With HSE06, we obtain for a neutral ruthenium vacancy (next to 1 C and 2 N) in Mo2Ru2CN (Pm) (36-atom supercell) a density of states within about 0.4 eV of the Fermi energy of 0.421 states/eV per atom.
With HISS, we obtain for a neutral cobalt vacancy (site 1 of 3) in Ru2RhCo3Al6 intermetallic (Pm) (36-atom supercell) a density of states within about 0.4 eV of the Fermi energy of 0.172 states/eV per atom.
With r2SCAN+SOC, we obtain for a neutral boron vacancy in Zr2BTe (P63/mmc) (32-atom supercell) a density of states within about 0.4 eV of the Fermi energy of 0.410 states/eV per atom.
Calculations on ZrAgAl (P31m) with LDA yield a density of states within about 0.4 eV of the Fermi energy of 0.567 states/eV per atom.